Ca₈Cr₇O₃₂V (I222), (120)-oriented surface, on: anion by r2SCAN+U → adsorption energy of atomic hydrogen on a surface anion -2.87 eV
La₂NiO₄ (P4₂/ncm), (100)-oriented surface by r2SCAN+U → adsorption energy of atomic hydrogen on a surface anion -0.05 eV
Sr2Ca3V3O13 (P-1), (01-1) surface by r2SCAN+U → adsorption energy of atomic hydrogen on a surface anion 0.14 eV
O₃₂Ti₁₃W₂ (Pmm2), (010)-oriented surface, on: anion by r2SCAN+U → adsorption energy of atomic hydrogen on a surface anion -0.48 eV
MnO₆ScSm₂ (P2₁/c), (112̄)-oriented surface, on: anion by r2SCAN+U → adsorption energy of atomic hydrogen on a surface anion -1.11 eV
Mn₃O₂₅P₆Si₂ (R3̄c), (0001)-oriented surface, on: anion by r2SCAN+U → adsorption energy of atomic hydrogen on a surface anion -3.35 eV
V2O5 (P4/n), (001) surface, on: anion by r2SCAN+U → adsorption energy of atomic hydrogen on a surface anion -0.60 eV
pyrochlore Lu₂O₇V₂, (211)-oriented surface, on: anion by r2SCAN+U → adsorption energy of atomic hydrogen on a surface anion -1.04 eV
In₄Nb₅NiO₂₀ (P2/c), (010)-oriented surface by DFT (r2SCAN) → adsorption energy of atomic hydrogen on a surface anion -2.91 eV
La₂MgNiO₆ (C2/m), (311̄)-oriented surface, on: anion by r2SCAN+U → adsorption energy of atomic hydrogen on a surface anion -2.59 eV
K₃MoO₅ (P4/nmm), (101)-oriented surface, on: anion by r2SCAN+U → adsorption energy of atomic hydrogen on a surface anion -2.68 eV
MoO₂V (Pc), (010)-oriented surface by r2SCAN+U → adsorption energy of atomic hydrogen on a surface anion 0.02 eV
CuIn₄Nb₅O₂₀ (P2/c), (010)-oriented surface by DFT (r2SCAN) → adsorption energy of atomic hydrogen on a surface anion -2.37 eV
MnO₄Ti (Cmmm), (100)-oriented surface, on: anion by DFT (r2SCAN) → adsorption energy of atomic hydrogen on a surface anion -1.25 eV
O₁₃P₃Sr₅ (P6₃/m), (0001)-oriented surface, on: anion by DFT (r2SCAN) → adsorption energy of atomic hydrogen on a surface anion -2.81 eV
Li11Ti5O16 (P-1), (1-24) surface, on: anion by DFT (r2SCAN) → adsorption energy of atomic hydrogen on a surface anion -2.63 eV
Sr2BiScO6 (P21/c), (001) surface, on: anion by DFT (r2SCAN) → adsorption energy of atomic hydrogen on a surface anion -1.69 eV
BiMg2ScMo6O24 (P21), (001) surface, on: anion by DFT (r2SCAN) → adsorption energy of atomic hydrogen on a surface anion -2.15 eV
Y2Mn2O7 (Fd-3m), (211) surface, on: anion by r2SCAN+U → adsorption energy of atomic hydrogen on a surface anion -2.69 eV
Mn₂O₆Zr (Pbcn), (310)-oriented surface, on: anion by DFT (r2SCAN) → adsorption energy of atomic hydrogen on a surface anion -1.64 eV